| Compound | Space group | Case | Method | Remark | Result |
|---|---|---|---|---|---|
| the gas-phase dissociative ionization e⁻ + GeMe2Cl → GeMe2 + Cl⁺ + 2 e⁻ | - | - | PBE0-D3(BJ)//ωB97X-D3(BJ) | not checked against measurements; a structure keeps a stray imaginary mode | thermochemical threshold at 0 K 16.23 eV |
| electron-induced dipolar dissociation of gaseous RuO2H into H⁻ and RuO2⁺ | - | - | CCSD(T)//ωB97X-D3(BJ) | not checked against measurements; some of this molecule's thresholds have a large triples correction | thermochemical threshold at 0 K 11.77 eV |
| orthorhombic Pca2_1 ZrO2 doped with Ge on 3.12% of the cation sites, with uncompensated vacancies on 1.56% of the O sites | - | fully relaxed at zero stress, one Zr31GeO63 special quasirandom structure, uniform switching path that exchanges the polar and spacer layers | DFT (r2SCAN) | not checked against measurements | energy of the switched state relative to the initial state, with the dopant sites unchanged 17.1 meV per formula unit; ½ΔP on switching, c-axis component 46.3 μC/cm2 |
| Si(111) with a full layer of H, one on each top Si atom | - | etch step (*Si)SiH3 + H(g) → *Si• + SiH4(g) (H• breaking the last Si-Si back bond; once the site has reacted with 2 H2), surface unit cell of 1.15 nm² | r²SCAN+rVV10 | not checked against measurements; its electronic state is in doubt | energy of the adsorbed product state with respect to the separated reactants -1.96 eV; E_des(product) 0.21 eV |
| CHCH2OH adsorbed on Ir(111) | - | - | RPBE//rev-vdW-DF2 | the same calculation in rev-vdW-DF2 missed its lab check | formation energy relative to CH4(g), H2O(g) and H2(g) 2.75 eV |
| α-PbO2-type (TiO2)_12 cell with 2 × Sc_Ti and 1 × V_O | - | stress-free, lowest-energy arrangement identified | HSE06 on r²SCAN+rVV10 geometries | the same calculation in r2SCAN+rVV10 missed its lab check; the rutile cell can't hold a distortion that may lower it; these methods wrongly put other TiO2 phases below rutile; the α-PbO2-type cell's phonons weren't tested | total energy referenced to the rutile polymorph -9.8 meV per formula unit |
| free-standing (-101) slab of monoclinic (P21/c) ZrO2 with 8 cation layers | - | with 3 adsorbed NH3 per face in a 35 Å² surface unit cell | one-shot HSE06 on r²SCAN+rVV10 orbitals and geometries | not checked against measurements; some molecules are loosely bound and turn easily; sensitive to the arrangement of H | change in ionization potential relative to the bare film (from the bulk VBM, averaged over both surfaces) -2.05 eV |
| the reaction Ta(CH3CH(CH2)CH3)F4* → Ta(CH3C(CH2)CH3)F4* + H* on Al-terminated Al3Ta(110) | - | - | harmonic transition-state theory on r²SCAN+rVV10//rev-vdW-DF2 | the same calculation in rev-vdW-DF2 missed its lab check on barriers; the barrier may be too low, as DFT didn't follow the whole path | log10(kf/s⁻¹) at 200 °C 8.1; log10(kf/s⁻¹) at 300 °C 9.0; log10(kf/s⁻¹) at 400 °C 9.6; common logarithm of the rate constant of the back reaction in s⁻¹ per site, at 300 °C and unit coverages 12.4 |
| Co(CO)2(NO)* dissociation into Co(CO)2* and NO* on the Co/Si-terminated CoSi(100) surface | - | - | r²SCAN+rVV10//rev-vdW-DF2 | the same calculation in rev-vdW-DF2 missed its lab check; no saddle was found on the path; the slab's lower magnetic state isn't used | barrier along the proposed path, relative to the adsorbed reactant 0.23 eV |
| beryllium-doped wurtzite ZnO (50% of cation sites) | - | cell and ions relaxed to zero stress, one Zn24Be24O48 SQS cell, single ferroelectric domain | r²SCAN+rVV10 | - | elastic constant C33 without internal-strain relaxation 397 GPa |
| a 6-layer stack of BN in Ab Bc Ca Ab Bc Ca stacking | - | sites lettered from the bottom, anions in capitals | r²SCAN+rVV10 | - | in-plane lattice constant held at the single-layer value 2.498 angstrom; dipole potential step (upper vacuum relative to lower vacuum) 613.4 mV; P_2D (out of plane, positive upward) 5.431 pC/m |
| clean (110) surface of RuAl | - | etch step XeF2(g) → F (on 2 Al) + XeF (on 1 Ru) (XeF2 breaking its Xe-F bond), surface unit cell of 1.00 nm² | rev-vdW-DF2//r²SCAN+rVV10 | not checked against measurements; its electronic state is in doubt; r2SCAN+rVV10's magnetism here may be an artefact | reaction energy relative to the separated reactants -2.85 eV |
| rupture of the Si–N linkage upon OH⁻ attack on Si(NHSiH3)3–NH2 (a molecular model of silicon nitride) in aqueous media | - | 3 extra explicit H2O, [etchant] = 1 M, associative pathway | ωB97M-V/SMD//B3LYP-D4 | this method missed its lab check | ΔE_elec of the product complex vs. separated reactants -112.0 kJ mol⁻¹ |
| gaseous neopentane | - | C atom (bonded to 3 H and C; one of 4 alike), molecule in isolation | r²SCAN on r²SCAN+rVV10 geometries | - | ground-state Bader charge of C 0.08 e; Bader charge on C in the core-hole state, including the charge of the hole -1.06 e |
| the aqueous conversion of [Pb(HO2)(OH)(H2O)2] (distorted seesaw, singlet, ligand bound by 1 O, protonated at O) to [Pb(HO2)(OH)(H2O)] (trigonal pyramidal, singlet, ligand bound by 1 O, protonated at O) | - | balanced by liquid water; ligand, in any protonation state: peroxide | r²SCAN-D4/SMD//B3LYP-D4 with no outer waters | not checked against measurements | ΔG⦵ at 25 °C -5.8 kJ mol⁻¹ |
| GaN | P63mc | wurtzite structure, under a constant hydrostatic pressure of 4 GPa, in tension along [0001], other stresses relaxed, stress and strain counted from the hydrostatic state | HSE06 on r²SCAN geometries | not checked against measurements | ideal tensile strength estimated at the r2SCAN peak strain 39.9 GPa |